DFT results

orthorhombic MnFe2Pt3Ni6 (Pmm2, no. 25); DFT (PBE); DOS within ~0.4 eV of EF: 0.780 states/eV per atom; spin polarization ratio near the Fermi energy: -34.75 %; maximum local spin moment: 3.372 μB
hexagonal Ti3V2Ge3 (P63/mcm, no. 193), +1.6% uniaxial strain along [0001], other dimensions held; SCAN; DOS within ~0.4 eV of EF: 0.684 states/eV per atom
monoclinic HfZrTa2O8 (Pm, no. 6), -1.5% uniaxial strain along [100]; DFT (PBEsol); DOS within ~0.4 eV of EF: 0.387 states/eV per atom; E_strain: 1.633 meV atom⁻¹; longitudinal stress in uniaxial tension (+) or compression (−): -3.059 GPa
tetragonal NbNi9Ga2 (P4/mmm, no. 123), -1% biaxial strain in the (001) plane; PW91 (remark: doubtful: the average over energy may be far from the value at the Fermi level itself, and can even change the other way); DOS within ~0.4 eV of EF: 0.536 states/eV per atom
trigonal WMoAl10 (P312, no. 149); DFT (PBE); DOS within ~0.4 eV of EF: 0.189 states/eV per atom
monoclinic NbW3S7Se (Pm, no. 6), -0.75% uniaxial strain along [010]; vdW-DF2 (remark: doubtful); DOS within ~0.4 eV of EF: 0.237 states/eV per atom
orthorhombic TaHfW2N4 (Pmm2, no. 25), Pmm2 order with 67% unlike pairs; WC; DOS within ~0.4 eV of EF: 0.251 states/eV per atom
rhombohedral CoAg2Al2 (R-3m, no. 166), spins ferromagnetic; LAK; DOS within ~0.4 eV of EF: 0.433 states/eV per atom; spin polarization ratio near the Fermi energy: -24.50 %; maximum local spin moment: 1.344 μB
tetragonal NaSi5 (P-421m, no. 113); r2SCAN meta-GGA (remark: doubtful: the k-mesh, or the interpolation on it, may be too coarse); DOS within ~0.4 eV of EF: 0.213 states/eV per atom
monoclinic Mo2SiGe3 (Pm, no. 6); PW91; DOS within ~0.4 eV of EF: 0.147 states/eV per atom
monoclinic VSn3S6Se2 (P2/m, no. 10), +0.8% biaxial strain in the (001) plane; PBE+D3(BJ); DOS within ~0.4 eV of EF: 0.366 states/eV per atom; spin polarization ratio near the Fermi energy: 48.66 %; maximum local spin moment: 0.843 μB; E_strain: 1.154 meV atom⁻¹; mean in-plane normal stress in the tension-positive convention: 0.956 GPa
tetragonal BiInH6 (I4/mmm, no. 139); DFT (PBE); DOS within ~0.4 eV of EF: 0.109 states/eV per atom
simple cubic Sn; DFT-LDA (remark: doubtful); DOS within ~0.4 eV of EF: 0.537 states/eV per atom
cubic RuO2 (Pa-3, no. 205); DFT (PBEsol); DOS within ~0.4 eV of EF: 0.484 states/eV per atom; ΔE relative to the rutile structure: 44.03 meV atom⁻¹
CaHfAl5Sb5 (Cm); DFT (PBEsol); DOS within ~0.4 eV of EF: 0.430 states/eV per atom
trigonal Nb4S3Se5 (P3m1, no. 156), +3% biaxial strain in the (0001) plane, other dimensions held; DFT (PBE) (remark: doubtful: the average over energy may be far from the value at the Fermi level itself, and can even change the other way); DOS within ~0.4 eV of EF: 0.738 states/eV per atom
trigonal As4Ga3AlN8 (P3m1, no. 156); DFT-LDA; DOS within ~0.4 eV of EF: 0.243 states/eV per atom
orthorhombic Fe4S3F5 (Cmcm, no. 63); r2SCAN meta-GGA (remark: not the ground state); DOS within ~0.4 eV of EF: 0.354 states/eV per atom; spin polarization ratio near the Fermi energy: -72.37 %; maximum local spin moment: 3.606 μB
cubic perovskite SrNbO3 (Pm-3m); DFT (PBE); DOS within ~0.4 eV of EF: 0.255 states/eV per atom
monoclinic HfWO4 (C2/m, no. 12); DFT (PBEsol); DOS within ~0.4 eV of EF: 0.313 states/eV per atom
trigonal Y3Sc2AlN6 (P3m1, no. 156), P3m1 order with 7% unlike pairs; DFT (PBEsol); DOS within ~0.4 eV of EF: 0.039 states/eV per atom
Nb5MoN6 (P-6m2); SCAN; DOS within ~0.4 eV of EF: 0.170 states/eV per atom
cubic CuAl2O4 (Fd-3m, no. 227); DFT (PBEsol); DOS within ~0.4 eV of EF: 0.484 states/eV per atom; spin polarization ratio near the Fermi energy: -70.40 %; GH: 50.33 GPa; Young's modulus E in the Hill approximation: 139.2 GPa; elastic constant C11: 232.2 GPa; elastic constant C12: 182.2 GPa
MnFe2PdB2 (Cmm2), +3% biaxial strain in the (100) plane; DFT (PBEsol); DOS within ~0.4 eV of EF: 0.792 states/eV per atom; spin polarization ratio near the Fermi energy: -2.96 %; maximum local spin moment: 2.134 μB; mean in-plane normal stress in the tension-positive convention: 11.72 GPa